Calculated properties

According to PBE, Au4In3Sn [Pmm2] (-1.2% uniaxial strain along [001]) (remark: doubtful) has a total energy per atom referenced to zero strain of 0.610 meV/atom.

At the PBEsol level, TiPtSi [Pnma] (+2% biaxial strain in the (001) plane) shows a total energy per atom referenced to zero strain of 11.96 meV/atom and a ⟨σ∥⟩ (tension positive) of 6.588 GPa.

According to PET-OMAD-S (machine-learned potential), ordered InP0.6As0.4 [Cm, monoclinic] (+2.4% uniaxial strain parallel to [010]) has a total energy per atom referenced to zero strain of 3.603 meV/atom and a σ (uniaxial, tension positive) of 1.767 GPa.

According to MACE-MPA-0 (machine-learned potential), the hafnium niobium nitride HfNb2N3 [I4/mmm, tetragonal] (+1.5% (110) biaxial strain) has a total energy per atom referenced to zero strain of 9.099 meV/atom and a ⟨σ∥⟩ (tension positive) of 8.160 GPa.

According to LAK, WGeSi [Cmcm] (-1% biaxial strain in the (010) plane) has a total energy per atom referenced to zero strain of 4.539 meV/atom and a ⟨σ∥⟩ (tension positive) of -5.027 GPa.

At the MACE-MPA-0 (machine-learned potential) level, Ni2Pt2GeSi3 [Pm, monoclinic] (+1.6% uniaxial strain parallel to [010]) shows a total energy per atom referenced to zero strain of 0.977 meV/atom and a σ (uniaxial, tension positive) of 1.386 GPa.

According to PET-OMAD-S (machine-learned potential), pyrochlore Cd2Os2O7 (-2% uniaxial strain parallel to [111]) has a total energy per atom referenced to zero strain of 3.740 meV/atom and a σ (uniaxial, tension positive) of -4.927 GPa.

According to PBEsol, Ba2SnTiO6 [P4/mmm] (+0.5% biaxial strain in the (110) plane) has a total energy per atom referenced to zero strain of 0.574 meV/atom and a ⟨σ∥⟩ (tension positive) of 1.680 GPa.